When a vdW heterobilayer (top layer MgCl2, bottom layer PtS2, 0° twist, AbC AbC stacking) (sites labeled bottom to top, uppercase for anions and lowercase for cations, strained to the same lattice parameter) is calculated with rev-vdW-DF2 (remark: not checked against measurements), the VBM energy with the top-side vacuum level set to zero is -6.316 eV and the conduction-band minimum (CBM) measured from the upper-surface vacuum level is -4.602 eV. When the SnS-type monolayer PbSnTe2 with Sn and Te in the upper half and Pb and Te in the lower half (relaxed from a polar start) is calculated with HSE06 on r2SCAN+rVV10 geometries (remark: not checked against measurements), the E_VBM referred to the vacuum level above, on the Γ–X path at 0.83 of its length from Γ is -4.618 eV. We ran DFT (LDA) on a bilayer of SnSSe (Se-Sn-S from the bottom) on ZrS2 in AbC AbC stacking (sites lettered from the bottom, anions in capitals, strained to a common lattice) (remark: not checked against measurements) and found that its VBM energy with the top-side vacuum level set to zero is -6.294 eV and its conduction-band minimum (CBM) measured from the upper-surface vacuum level is -5.839 eV. We ran r2SCAN+rVV10 on monolayer PtSSe on monolayer HfS2, S-Pt-Se from the bottom, in AbC AbC stacking (sites labeled bottom to top, uppercase for anions and lowercase for cations, strained to the same lattice parameter) (remark: not checked against measurements) and found that its valence band maximum with respect to the top-side vacuum level, at 0.25 of the Γ→K distance is -5.666 eV, its wavefunction weight on layer 1 from the bottom at the valence band edge Ev is 18 %, its wavefunction weight on layer 2 from the bottom at the valence band edge Ev is 82 %, its E_CBM(M) − E_vac (top side) is -4.537 eV, its layer-resolved CBM weight (layer 1, numbered bottom to top) is 99 % and its layer-resolved CBM weight (layer 2, numbered bottom to top) is 1 %. When monolayer AgSbP2S6 in the CuInP2S6 structure (relaxed from a polar start) is calculated with HSE06 on r2SCAN+rVV10 geometries (remark: not checked against measurements; it has no polar well), the VBM energy at 0.47 of the Γ→M path referenced to the vacuum level above is -6.366 eV and the conduction band edge at K with respect to the vacuum level above the slab is -3.964 eV. When a bilayer of GaSe-type In2SeTe (Te-In-In-Se from the bottom) on GaSe-type In2SeTe (Se-In-In-Te from the bottom) in AbbA BccB stacking (sites lettered from the bottom, anions in capitals) is calculated with DFT (LDA) (remark: not checked against measurements), the VBM energy with the top-side vacuum level set to zero is -5.604 eV and the conduction-band minimum (CBM) measured from the upper-surface vacuum level is -4.812 eV. When a bilayer of α-In2Se3-type In2S3 (fourfold side down) on α-In2Se3-type In2S3 (fourfold side up) in AcBbA BcCaB stacking (at +2% biaxial strain, sites lettered from the bottom, anions in capitals) is calculated with rev-vdW-DF2 (remark: not checked against measurements; a layer's own planes slip at some shifts, so it may keep its form only by symmetry), the VBM energy with the top-side vacuum level set to zero is -7.225 eV and the conduction-band minimum (CBM) measured from the upper-surface vacuum level is -6.410 eV. We ran r2SCAN+rVV10 on an untwisted (0°) bilayer of MgCl2 atop PtSe2 with the bottom-to-top stacking sequence AbC BcA (sites labeled bottom to top, uppercase for anions and lowercase for cations, strained to the same lattice parameter) (remark: not checked against measurements) and found that its VBM energy at 0.12 of the Γ→M path referenced to the vacuum level above is -5.762 eV, its wavefunction weight on layer 1 from the bottom at the valence band edge Ev is 100 %, its wavefunction weight on layer 2 from the bottom at the valence band edge Ev is 0.00 %, its conduction band edge position Ec relative to the upper vacuum level, at 0.44 of the way from the zone center to M is -4.209 eV, its layer-resolved CBM weight (layer 1, numbered bottom to top) is 99 % and its layer-resolved CBM weight (layer 2, numbered bottom to top) is 1 %. When α-In2Se3-type monolayer Ga2S2Se (S-Ga-S-Ga-Se, bottom to top) (polar starting point (bottom metal in tetrahedra, top metal in octahedra), relaxed) is calculated with DFT-PBEsol (remark: not checked against measurements), the VBM energy with the top-side vacuum level set to zero is -5.992 eV and the conduction-band minimum (CBM) measured from the upper-surface vacuum level is -5.040 eV. We ran rev-vdW-DF2 on a bilayer of PtSSe (S-Pt-Se from the bottom) in AbC AbC stacking (anion positions in capital letters, lowest atomic plane first) (remark: not checked against measurements) and found that its VBM energy with the top-side vacuum level set to zero is -4.923 eV and its conduction-band minimum (CBM) measured from the upper-surface vacuum level is -4.457 eV. When a bilayer of GaSe-type GaInS2 (S-Ga-In-S from the bottom) on GaSe-type GaInS2 (S-In-Ga-S from the bottom) in AbbA BccB stacking (anion positions in capital letters, lowest atomic plane first) is calculated with DFT (LDA) (remark: not checked against measurements), the VBM energy with the top-side vacuum level set to zero is -6.413 eV and the conduction-band minimum (CBM) measured from the upper-surface vacuum level is -4.806 eV. We ran rev-vdW-DF2 with spin-orbit coupling on an antiparallel bilayer of WGe2N4 in AbBcBbA BaAcAaB stacking (anion positions in capital letters, lowest atomic plane first) (remark: not checked against measurements) and found that its valence band maximum with respect to the top-side vacuum level, at 0.09 of the Γ→K distance is -5.462 eV, its wavefunction weight on layer 1 from the bottom at the valence band edge Ev is 50 %, its wavefunction weight on layer 2 from the bottom at the valence band edge Ev is 50 %, its conduction band edge at K with respect to the vacuum level above the slab is -4.283 eV, its layer-resolved CBM weight (layer 1, numbered bottom to top) is 50 % and its layer-resolved CBM weight (layer 2, numbered bottom to top) is 50 %. When a bilayer of GaSe-type GaInSe2 (Se-Ga-In-Se from the bottom) on ZrSe2 in AbC AccA stacking (sites labeled bottom to top, uppercase for anions and lowercase for cations, strained to the same lattice parameter) is calculated with HSE06 on r2SCAN+rVV10 geometries (remark: not checked against measurements), the valence band maximum with respect to the top-side vacuum level, at 0.14 of the Γ→K distance is -6.472 eV, the wavefunction weight on layer 1 from the bottom at the valence band edge Ev is 20 %, the wavefunction weight on layer 2 from the bottom at the valence band edge Ev is 80 %, the E_CBM(M) − E_vac (top side) is -5.244 eV, the layer-resolved CBM weight (layer 1, numbered bottom to top) is 99 % and the layer-resolved CBM weight (layer 2, numbered bottom to top) is 1 %. We ran rev-vdW-DF2 with spin-orbit coupling on a PtSSe monolayer on a GaS monolayer in AbbA CbA stacking, with PtSSe ordered S-Pt-Se from the bottom (sites labeled bottom to top, uppercase for anions and lowercase for cations, strained to the same lattice parameter) (remark: not checked against measurements) and found that its valence band maximum with respect to the top-side vacuum level, at 0.25 of the Γ→K distance is -5.323 eV, its wavefunction weight on layer 1 from the bottom at the valence band edge Ev is 33 %, its wavefunction weight on layer 2 from the bottom at the valence band edge Ev is 67 %, its conduction band edge position Ec relative to the upper vacuum level, at 0.46 of the way from the zone center to M is -4.302 eV, its layer-resolved CBM weight (layer 1, numbered bottom to top) is 5 % and its layer-resolved CBM weight (layer 2, numbered bottom to top) is 95 %.